elementary step MoO2Br2* → MoO2Br* + Br* on the Si termination of Mo3Si(110) at 14.8 nm⁻² H precoverage, 1.35 nm² of surface per periodic cell by rev-vdW-DF2 (remark: this method missed its lab check on clean surfaces' barriers; the barrier may be too high, as the path starts above the reactants' lowest state; the layer rearranges into a higher form than its reference, and a lower one may exist) → energy of the transition state relative to the gas-phase reactant -1.61 eV, energy of the transition state less that on the clean surface, both relative to the gas 1.27 eV
reaction N2H4* → 2 NH2* on Ru(10-15) precovered with 2.2 tmm per nm², 1.35 nm² cell, tmm: trimethylenemethane by RPBE//rev-vdW-DF2 (remark: the layer has a lower arrangement that the search missed; counts from the reactant's rearranged layer; the search may have missed a lower arrangement of the layer; any barrier to entering the layer is left out) → energy of the transition state relative to the gas-phase reactant -0.49 eV
reaction Al(N(CH3)2)3* → Al(N(CH3)2)2* + N(CH3)2* on Al-terminated θ-CuAl2(001) precovered with 15.9 Al per nm², 1.83 nm² of surface per periodic cell by optB88-vdW//rev-vdW-DF2 (remark: the same calculation in rev-vdW-DF2 missed its lab check on clean surfaces' barriers; the surface itself rearranges) → energy of the transition state relative to the gas-phase reactant -2.07 eV, energy of the transition state less that on the clean surface, both relative to the gas -0.11 eV
elementary step SiH3OC(CH3)(CHC(CH3)(O))(ads) → acac(ads) + SiH3(ads) on the Ir(100) surface, acac: acetylacetonate by r²SCAN+rVV10//rev-vdW-DF2 (remark: the same calculation in rev-vdW-DF2 missed its lab check; the path may rise further; it probably has a faster way to split; only an estimate, as no saddle converged; a reactant or product has no intact minimum; further bonds break past the saddle) → energy of the transition state relative to the gas-phase reactant -2.51 eV